DFT results

With HSE, we obtain for a (110)-oriented W$_2$MoGe$_2$Si$_4$ surface (I4mm) (slab thickness = 4.6 Å) a computed band gap of 0.00 eV.